Relaxed structures from a DFT study of the gas-phase ligand exchange PtCl2(CO)2 + Ga(CH3)3 → Pt(CH3)Cl(CO)2 + Ga(CH3)2Cl

They can include metastable forms and fragments. Learned potentials proposed many of the starting structures.

The products' complex (5 C, 2 Cl, 1 Ga, 9 H, 2 O and 1 Pt atoms, singlet), relaxed in ωB97X-D3(BJ):
20
pbc="F F F"
Pt -0.233 -1.46 -1.337
C 0.491 -2.996 -0.218
O 0.852 -3.854 0.415
C 0.629 -1.861 -2.941
O 1.144 -2.08 -3.927
Cl 2.125 -0.568 0.777
Cl -1.439 -0.792 0.56
Ga 0.386 0.675 1.459
C 0.054 0.434 3.373
H 0.826 0.952 3.963
H 0.085 -0.634 3.636
H -0.928 0.839 3.664
C -1.065 0.124 -2.372
H -1.809 -0.25 -3.093
H -1.565 0.774 -1.644
H -0.311 0.712 -2.917
C 0.209 2.257 0.317
H 0.865 3.061 0.688
H 0.507 2.03 -0.717
H -0.824 2.637 0.312

The reactants' complex (5 C, 2 Cl, 1 Ga, 9 H, 2 O and 1 Pt atoms, singlet), relaxed in ωB97X-D3(BJ):
20
pbc="F F F"
Pt -1.159 2.061 -0.422
C -1.491 1.069 -2.028
O -1.752 0.512 -2.972
C -0.467 3.63 -1.249
O -0.051 4.573 -1.704
Cl -0.912 3.229 1.521
Cl -1.949 0.24 0.738
Ga 0.371 -1.04 0.502
C 1.594 0.502 0.758
H 1.674 1.15 -0.131
H 2.608 0.116 0.961
H 1.303 1.128 1.615
C 0.011 -2.265 2.007
H 0.856 -2.962 2.144
H -0.123 -1.716 2.952
H -0.891 -2.873 1.83
C 0.121 -1.714 -1.354
H -0.928 -1.972 -1.57
H 0.483 -1.022 -2.131
H 0.702 -2.646 -1.466
